Simulation summary

WC gives a sheet of FeTe a magnetization M of 1.18 μB per atom.